Calculations on a Zn atom (bonded to 5 O; to 4 O without the defect; 2.05 Å from the defect) at an O vacancy holding one H (charge -1; as H on metal; the missing O was bonded to 1 Ga and 3 Zn; nearest metals Ga at 1.7 Å, Zn at 2.0 Å, Zn at 2.5 Å, Zn at 2.6 Å and Zn at 3.3 Å) in a-InGaZnO (In:Ga:Zn = 1:1:4) with r2SCAN (remark: not checked against measurements; a learned potential made the glass; it may ionize in a larger cell; metals trap two of the electrons, and in HSE06 such forms are almost never as stable as charge +1; includes a lasting rearrangement of the glass; without the cell's charged background, about 0.2 eV higher per unit of positive charge; with the core hole its sign may differ) yield an initial-state contribution to the Zn 1s binding energy shift from the average over Zn atoms in the defect-free film of -0.04 eV and a Zn 1s binding energy shift without final-state effects, relative to the same atom in the absence of the defect of 0.04 eV.
With r2SCAN, we obtain for a Zn atom (bonded to 3 O; to 4 O without the defect; 1.64 Å from the defect) at an O vacancy (charge 0; the missing O was bonded to 2 In and 1 Zn; nearest metals Zn at 1.6 Å, In at 1.9 Å, In at 1.9 Å, Ga at 3.3 Å and Zn at 3.6 Å) in amorphous InGaZnO4 (cooled at 3 K/ps) (remark: not checked against measurements; a learned potential made the glass; with the core hole its sign may differ) an initial-state contribution to the Zn 1s binding energy shift from the average over Zn atoms in the defect-free film of 1.00 eV and a Zn 1s binding energy shift without final-state effects, relative to the same atom in the absence of the defect of 0.93 eV.